DFT results

Calculations on the (001) face of TiS3 (titanium trisulfide) (P2_1/m) (2 S termination above Ti, from the bulk band edges) with r2SCAN+rVV10 yield an ionization potential (IP) of 5.60 eV.
With r2SCAN, we obtain for a (001)-oriented FeNi surface (C2/m) (Fe termination above Ni) an out-of-plane displacement of outer iron atoms (positive away from the slab centre) of -0.10 angstrom.
Calculations on a (110)-oriented N6Si2Sr5 surface (C2/c) (N termination above Sr, from the bulk band edges) with r2SCAN yield an EA of 0.45 eV.
Calculations on a (010)-oriented IrLa2LiO6 surface (P2_1/c) (O termination above O) with r2SCAN yield a magnetic moment within the atomic spheres of the uppermost Ir atoms of 0.73 μ_B.
Calculations on a dilute Cu solute in Se4V5 (C2/m) with r2SCAN (remark: it replaces V; with a chemical potential of 0.0 eV for the replaced atom) yield a solution energy relative to the elemental solute of 1.08 eV.
With r2SCAN+rVV10 with HSE06 band edges, we obtain for a Br_Se center in SeSi2 (Cmcm) a ZPL for capture of a valence-band hole (initial charge state 0) of 0.32 eV, a Franck–Condon shift for hole capture at charge 0 of 0.35 eV, an average phonon energy ⟨ħω⟩ for hole trapping at a defect of charge 0 of 25 meV, a lower bound to the Huang-Rhys S factor for hole capture at a centre in charge state 0 of 14.3 and a ΔEb (classical, nonradiative hole capture, q = 0) of 0.00 eV.
With r2SCAN+rVV10, we obtain for a random alloy of (V0.625Ru0.375)2O5 (Pmmn) a mean abs. μ_spin in Ru spheres of 0.48 μ_B.
With r2SCAN, we obtain for the (10-17) surface of Mg2SeS (R-3m) (ending in half a plane of S over Mg) an isotropic part of the surface stress tensor (positive for tension) of 0.7 N/m.
Calculations on a (111)-oriented HfRh surface (Pm-3m) (Hf termination above Rh) with r2SCAN yield a work function of 2.76 eV.
Calculations on a V_H center in C3H4BN2Cl3 (P-1) (Wyckoff 2i, at 0.45 0.73 0.86 in direct coordinates) with r2SCAN+rVV10 with HSE06 band edges (remark: further charges may be stable) yield a zero-phonon energy for electron capture at a centre of charge 0 of 3.00 eV, an E_rel (e⁻ capture at q = 0) of 0.78 eV, an average phonon energy for electron capture in charge state 0 of 109 meV, a classical barrier for electron capture by multiphonon emission at a center of charge 0 of 1.59 eV, an emission peak energy for radiative electron capture in charge state 0 of 2.22 eV and a photoluminescence linewidth at 300 K for recombination of a conduction-band electron with the defect in charge state 0 of 0.70 eV.
With r2SCAN+U, we obtain for a (100)-oriented Fe2Mg3O7 surface (Cmc2_1) (O termination above Mg, from the bulk band edges) an ionization potential (IP) of 5.36 eV.
Calculations on interstitial N in BaSiN2 (Cmce) (in the growth that favours it most) with r2SCAN with HSE06 band edges yield a ΔHf (EF = E_VBM + Eg/2) of 3.36 eV.